Simulation summary

When an intermediate of the gas-phase insertion NbF5 + GeH2 → Nb(GeH2F)F4 (singlet, with both the old and the new bonds) is calculated with ωB97X-D3(BJ), the entropy minus the summed entropies of the isolated reactants, all at 1 bar and 298 K is -150.1 J/(mol K) and the Hirshfeld charge of the first reactant fragment is -0.19 e.
When the product complex of the gas-phase protolysis Ta((CH3)3CN)(N(CH3)2)3 + (CH3)3CNH2 → Ta((CH3)3CNH)((CH3)3CN)(N(CH3)2)2 + HN(CH3)2 (singlet) is calculated with ωB97X-D3(BJ), the entropy minus the summed entropies of the isolated reactants, all at 1 bar and 298 K is -194.3 J/(mol K) and the Hirshfeld charge of the first reactant fragment is 0.08 e.
When the pre-reaction complex of the gas-phase ligand exchange TiH3I + BH3 → TiH4 + BH2I (singlet) is calculated with ωB97X-D3(BJ), the entropy minus the summed entropies of the isolated reactants, all at 1 bar and 298 K is -145.6 J/(mol K), the Ti···B separation in the additional bonding contact between the reactants is 2.10 Å, the bond order (Mayer) of the additional Ti···B bonding interaction between the reactants is 0.65, the Ti···H separation in the additional bonding contact between the reactants is 1.92 Å, the bond order (Mayer) of the additional Ti···H bonding interaction between the reactants is 0.30 and the H···B separation in the additional bonding contact between the reactants is 1.27 Å.
When the reactant complex of the protolysis reaction MoOF4 + CH3CH(CH3)OH → MoO(CH3CH(CH3)O)F3 + HF in the gas phase (singlet) is calculated with ωB97X-D3(BJ), the entropy minus the summed entropies of the isolated reactants, all at 1 bar and 298 K is -160.6 J/(mol K) and the Hirshfeld charge of the first reactant fragment is -0.18 e.
When the product complex of the gas-phase ligand exchange TaHBr4 + AlH3 → TaH2Br3 + AlH2Br (singlet) is calculated with ωB97X-D3(BJ), the entropy minus the summed entropies of the isolated reactants, all at 1 bar and 298 K is -149.3 J/(mol K), the Ta···Al separation in the additional bonding contact between the reactants is 2.77 Å, the bond order (Mayer) of the additional Ta···Al bonding interaction between the reactants is 0.49, the Ta···H separation in the additional bonding contact between the reactants is 1.87 Å, the bond order (Mayer) of the additional Ta···H bonding interaction between the reactants is 0.51 and the Hirshfeld charge of the first reactant fragment is -0.06 e.
We ran ωB97X-D3(BJ) on the reactant adduct in the vapor-phase protolysis step BBr2OH + H2O → BBr(OH)2 + HBr (singlet) and found that its entropy minus the summed entropies of the isolated reactants, all at 1 bar and 298 K is -119.5 J/(mol K) and its Hirshfeld charge of the first reactant fragment is -0.11 e.
We ran ωB97X-D3(BJ) on the reactant complex of the gas-phase reaction Hf(MeCp)2(CH3)2 + HOSiH2OSiH2OH → Hf(OSiH2OSiH2OH)(MeCp)2(CH3) + CH4 (singlet; path: direct proton transfer from the second OH; second reactant: a molecular model of a pair of neighbouring silanols; surface modeled: silica) and found that its entropy minus the summed entropies of the isolated reactants, all at 1 bar and 298 K is -176.4 J/(mol K) and its Hirshfeld charge of the first reactant fragment is 0.03 e.
We ran ωB97X-D3(BJ) on an intermediate of the gas-phase protolysis Si(CH3)3(N(CH3)2) + HBr → SiBr(CH3)3 + HN(CH3)2 (singlet, whose only reacting bonds are the old Si-N and the new H-N) and found that its entropy minus the summed entropies of the isolated reactants, all at 1 bar and 298 K is -148.7 J/(mol K) and its Hirshfeld charge of the first reactant fragment is 0.47 e.
We ran ωB97X-D3(BJ) on the reactant complex of the gas-phase protolysis MoHCp(CO)3 + HCOOH → Mo(HCOO)Cp(CO)3 + H2 (singlet) and found that its entropy minus the summed entropies of the isolated reactants, all at 1 bar and 298 K is -142.2 J/(mol K) and its Hirshfeld charge of the first reactant fragment is 0.03 e.
When the reactant adduct in the vapor-phase protolysis step TaF5 + PH3 → Ta(PH2)F4 + HF (singlet) is calculated with ωB97X-D3(BJ), the entropy minus the summed entropies of the isolated reactants, all at 1 bar and 298 K is -137.3 J/(mol K) and the Hirshfeld charge of the first reactant fragment is -0.31 e.
We ran ωB97X-D3(BJ) on the gas-phase adduct of Pt(CH3)2 with SiHCl3 preceding oxidative addition to form PtH(SiCl3)(CH3)2 (singlet) and found that its entropy minus the summed entropies of the isolated reactants, all at 1 bar and 298 K is -162.3 J/(mol K), its Pt···Cl separation in the additional bonding contact between the reactants is 2.56 Å, its bond order (Mayer) of the additional Pt···Cl bonding interaction between the reactants is 0.23 and its Hirshfeld charge of the first reactant fragment is 0.01 e.
We ran ωB97X-D3(BJ) on an intermediate of the gas-phase ligand exchange Al(CH3)2Cl + Al(N(CH3)2)3 → Al(N(CH3)2)(CH3)2 + Al(N(CH3)2)2Cl (singlet, with both the old and the new bonds) and found that its entropy minus the summed entropies of the isolated reactants, all at 1 bar and 298 K is -195.8 J/(mol K) and its Hirshfeld charge of the first reactant fragment is -0.03 e.
When the reactant complex of the gas-phase oxidative addition Rh(EtCp) + CH3OH → RhH(CH3O)(EtCp) (triplet) is calculated with ωB97X-D3(BJ), the entropy minus the summed entropies of the isolated reactants, all at 1 bar and 298 K is -156.3 J/(mol K), the Hirshfeld charge of the first reactant fragment is -0.16 e and the total spin population on the atoms of the first reactant is 1.95.
When the product complex (PC) for the abstraction WO2Cl2(g) + SiCl3(g) → WO2Cl(g) + SiCl4(g) (doublet) is calculated with ωB97X-D3(BJ), the entropy minus the summed entropies of the isolated reactants, all at 1 bar and 298 K is -154.2 J/(mol K), the Hirshfeld charge of the first reactant fragment is -0.26 e and the total spin population on the atoms of the first reactant is 0.95.
When an intermediate of the gas-phase ligand exchange NiCp(NO) + AlH3 → NiH(NO) + AlH2Cp (singlet, with both the old and the new bonds) is calculated with ωB97X-D3(BJ) (remark: spin-contaminated), the entropy minus the summed entropies of the isolated reactants, all at 1 bar and 298 K is -121.8 J/(mol K), the Ni···Al separation in the additional bonding contact between the reactants is 2.72 Å, the bond order (Mayer) of the additional Ni···Al bonding interaction between the reactants is 0.25, the Hirshfeld charge of the first reactant fragment is 0.14 e and the absolute value of the total spin population summed over the first reactant's atoms is 0.04.
When the reactant complex of the gas-phase ligand exchange Al(CH3CH(CH3)O)(CH3)2 + SiCl(CH3)3 → Al(CH3)2Cl + Si(CH3)3(OCH(CH3)2) (singlet) is calculated with ωB97X-D3(BJ), the entropy minus the summed entropies of the isolated reactants, all at 1 bar and 298 K is -186.7 J/(mol K) and the Hirshfeld charge of the first reactant fragment is -0.22 e.
We ran ωB97X-D3(BJ) on the product complex of the gas-phase ligand exchange Nb((CH3)3CN)(N(CH3)2)3 + BCl3 → Nb((CH3)3CN)(N(CH3)2)2Cl + BCl2N(CH3)2 (singlet) and found that its entropy minus the summed entropies of the isolated reactants, all at 1 bar and 298 K is -222.1 J/(mol K), its N···B separation in the additional bonding contact between the reactants is 1.58 Å, its bond order (Mayer) of the additional N···B bonding interaction between the reactants is 0.81 and its Hirshfeld charge of the first reactant fragment is 0.48 e.
When the product complex of the gas-phase protolysis PtF6 + (CH3)2NNH2 → Pt(CH3N(CH3)NH)F5 + HF (triplet) is calculated with ωB97X-D3(BJ), the entropy minus the summed entropies of the isolated reactants, all at 1 bar and 298 K is -128.8 J/(mol K), the Hirshfeld charge of the first reactant fragment is -0.54 e and the total spin population on the atoms of the first reactant is 1.09.
When the pre-reaction complex of the gas-phase ligand exchange Ru(CH3)F4 + Al(CH3)3 → Ru(CH3)2F3 + Al(CH3)2F (quartet) is calculated with ωB97X-D3(BJ), the entropy minus the summed entropies of the isolated reactants, all at 1 bar and 298 K is -152.3 J/(mol K), the Hirshfeld charge of the first reactant fragment is -0.41 e and the total spin population on the atoms of the first reactant is 2.01.
When the reactant complex of the gas-phase abstraction Ti(N(CH3)2)2Cl2 + NH2 → Ti(CH3NCH2)(N(CH3)2)Cl2 + NH3 (doublet) is calculated with ωB97X-D3(BJ), the entropy minus the summed entropies of the isolated reactants, all at 1 bar and 298 K is -157.1 J/(mol K), the Ti···N separation in the additional bonding contact between the reactants is 2.18 Å, the bond order (Mayer) of the additional Ti···N bonding interaction between the reactants is 0.46, the Cl···N separation in the additional bonding contact between the reactants is 2.51 Å, the bond order (Mayer) of the additional Cl···N bonding interaction between the reactants is 0.23 and the Hirshfeld charge of the first reactant fragment is -0.12 e.
We ran ωB97X-D3(BJ) on the reactant adduct in the vapor-phase protolysis step Ta(CH3O)2(CH3)Cl2 + CH3OH → Ta(CH3O)3Cl2 + CH4 (singlet) and found that its entropy minus the summed entropies of the isolated reactants, all at 1 bar and 298 K is -159.6 J/(mol K) and its Hirshfeld charge of the first reactant fragment is -0.20 e.
When the product complex of the gas-phase protolysis MoHCp(CO)3 + HI → MoHI(CO)3 + CpH (singlet) is calculated with ωB97X-D3(BJ), the entropy minus the summed entropies of the isolated reactants, all at 1 bar and 298 K is -155.2 J/(mol K) and the Hirshfeld charge of the first reactant fragment is 0.25 e.
We ran ωB97X-D3(BJ) on the reactant-side complex (gas-phase insertion, TaF5 + SiHCl → Ta(SiHClF)F4) (singlet) and found that its entropy minus the summed entropies of the isolated reactants, all at 1 bar and 298 K is -159.3 J/(mol K), its Ta···Cl separation in the additional bonding contact between the reactants is 2.50 Å, its bond order (Mayer) of the additional Ta···Cl bonding interaction between the reactants is 0.60 and its Hirshfeld charge of the first reactant fragment is -0.04 e.
We ran ωB97X-D3(BJ) on the encounter complex in the gas-phase silyl-transfer reaction between NiCl2 and Si2Cl6 yielding Ni(SiCl3)Cl and SiCl4 (triplet) and found that its entropy minus the summed entropies of the isolated reactants, all at 1 bar and 298 K is -158.4 J/(mol K), its Ni···Cl separation in the additional bonding contact between the reactants is 2.43 Å, its bond order (Mayer) of the additional Ni···Cl bonding interaction between the reactants is 0.37, its Hirshfeld charge of the first reactant fragment is -0.28 e and its total spin population on the atoms of the first reactant is 1.89.